Simulation summary

compound & symmetry & system & method & remark & result \\
\hline
tungsten carbide (WC) & P-6m2 & Br diffusing interstitially, stable site: Br in place of C, C pushed out, fastest path inside the (001) plane, 1 bar partial pressure of Br2, dilute, no compound forming & PBEsol + harmonic transition-state theory on rescaled r²SCAN geometries and vibrations & not checked against measurements; the small cell strains the interstitial, raising its energy; the small cell strains the saddle, raising its energy; one saddle of the network is mostly a move of host atoms, with an assumed prefactor; a lower path may have been missed & log10 of the permeability in atoms/(m s) (100 °C) -203.1; log10 of the permeability in atoms/(m s) (400 °C) -105.0; log10 of the permeability in atoms/(m s) (800 °C) -59.4 \\
vanadium aluminum carbide (V2AlC) & P6_3/mmc & N diffusing interstitially, fastest diffusion direction, in the (001) plane, p(NH3) = p(H2) = 1 bar, assuming a dilute solution and no compound formation & RPBE + harmonic transition-state theory on rescaled r²SCAN geometries and vibrations & not checked against measurements; one saddle of the network is mostly a move of host atoms, with an assumed prefactor & log10 of the permeability in atoms/(m s) (100 °C) -5.3 \\
Ta2AlC & P6_3/mmc & F diffusing interstitially, fastest diffusion direction, in the (001) plane, p(HF) = p(H2) = 1 bar, assuming a dilute solution and no compound formation & RPBE + harmonic transition-state theory on rescaled r²SCAN geometries and vibrations & not checked against measurements; one saddle of the network is mostly a move of host atoms, with an assumed prefactor & log10 of the permeability in atoms/(m s) (100 °C) -13.2; log10 of the permeability in atoms/(m s) (400 °C) 0.6; log10 of the permeability in atoms/(m s) (800 °C) 7.0 \\
tantalum nitride (TaN) & P-62m & F diffusing interstitially, F displacing N from its site, fast direction (near-isotropic), HF and H2 each at 1 bar, dilute, no compound formed & r²SCAN + harmonic transition-state theory & not checked against measurements; a lower path may have been missed & log10 of the permeability in atoms/(m s) (100 °C) -65.3; log10 of the permeability in atoms/(m s) (400 °C) -28.2; log10 of the permeability in atoms/(m s) (800 °C) -11.0 \\
zirconium disilicide (ZrSi2) & Cmcm & Cl diffusing interstitially, Cl on the Si site with that atom kicked out in the ground state, along the fastest diffusion direction, [100], at 1 bar Cl2, assuming a dilute solution and no compound formation & r²SCAN + harmonic transition-state theory & not checked against measurements; one saddle of the network is mostly a move of host atoms, with an assumed prefactor; reaching this path from the most stable site may cost more & log10 of the permeability in atoms/(m s) (100 °C) -50.0; log10 of the permeability in atoms/(m s) (400 °C) -19.9; log10 of the permeability in atoms/(m s) (800 °C) -5.9 \\
dititanium nitride (Ti2N) & P4_2/mnm & B diffusing interstitially, along the [001] axis of most rapid transport, exposed to B2H6 and H2 at 1 bar each, treated as a dilute solid solution with no compound precipitation & r²SCAN + harmonic transition-state theory & not checked against measurements; one saddle of the network is mostly a move of host atoms, with an assumed prefactor; beyond the dilute limit, so only a formal value & log10 of the permeability in atoms/(m s) (100 °C) 13.5; log10 of the permeability in atoms/(m s) (400 °C) 19.7; log10 of the permeability in atoms/(m s) (800 °C) 22.6 \\
trimolybdenum silicide (Mo3Si) & Pm-3n & He diffusing interstitially, He partial pressure 1 bar, ideal dilute solution model, compounds not considered & PBEsol + harmonic transition-state theory on rescaled r²SCAN geometries and vibrations & not checked against measurements & log10 of the permeability in atoms/(m s) (100 °C) -60.9; log10 of the permeability in atoms/(m s) (400 °C) -26.6; log10 of the permeability in atoms/(m s) (800 °C) -10.7 \\
palladium (Pd) & Fm-3m & P diffusing interstitially, at 1 bar P2, assuming a dilute solution and no compound formation & r²SCAN + harmonic transition-state theory & not checked against measurements; run without spin, though r2SCAN would give the crystal moments; beyond the dilute limit, so only a formal value & log10 of the permeability in atoms/(m s) (100 °C) 29.3; log10 of the permeability in atoms/(m s) (400 °C) 24.3; log10 of the permeability in atoms/(m s) (800 °C) 22.1 \\
cobalt monosilicide (CoSi) & P2_13 & I diffusing interstitially, I on the Si sublattice in equilibrium, displaced Si ejected, ambient 1 bar HI plus 1 bar H2, dilute-limit, compound formation neglected & RPBE + harmonic transition-state theory on rescaled r²SCAN geometries and vibrations & not checked against measurements; the small cell strains the interstitial, raising its energy; the small cell strains the saddle, raising its energy; one saddle of the network is mostly a move of host atoms, with an assumed prefactor & log10 of the permeability in atoms/(m s) (100 °C) -168.9; log10 of the permeability in atoms/(m s) (400 °C) -86.7; log10 of the permeability in atoms/(m s) (800 °C) -48.5 \\
Cu & Fm-3m & Br migration by the interstitial mechanism, on the way Br takes a site of Cu and pushes that atom out, under 1 bar of Br2, as if the solution stayed dilute and no compound formed & r²SCAN + harmonic transition-state theory & not checked against measurements; the small cell strains the interstitial, raising its energy; the small cell strains the saddle, raising its energy; one saddle of the network is mostly a move of host atoms, with an assumed prefactor; one hop wasn't confirmed by a DFT saddle, so a barrier may be higher & log10 of the permeability in atoms/(m s) (100 °C) -61.1; log10 of the permeability in atoms/(m s) (400 °C) -25.8; log10 of the permeability in atoms/(m s) (800 °C) -9.3 \\
cobalt (Co) & P6_3/mmc & S diffusing interstitially, FM, fastest diffusion direction in the (001) plane, P_S2 = 1 bar, infinitely dilute solution, compound formation ignored & PBEsol + harmonic transition-state theory on rescaled RPBE geometries and vibrations & not checked against measurements & log10 of the permeability in atoms/(m s) (100 °C) -10.3; log10 of the permeability in atoms/(m s) (400 °C) 2.4; log10 of the permeability in atoms/(m s) (800 °C) 8.4 \\
Ni2Al3 & P-3m1 & Br diffusing interstitially, Br on the Ni site with that Ni atom displaced, fastest direction, in the (001) plane, 1 bar each of HBr and H2, dilute limit, no compound formation & PBEsol + harmonic transition-state theory on rescaled r²SCAN geometries and vibrations & not checked against measurements; the lowest interstitial has a host atom off its site, which may take a high barrier to reach; one saddle of the network is mostly a move of host atoms, with an assumed prefactor; reaching this path from the most stable site may cost more & log10 of the permeability in atoms/(m s) (100 °C) -38.7; log10 of the permeability in atoms/(m s) (400 °C) -13.9; log10 of the permeability in atoms/(m s) (800 °C) -2.3 \\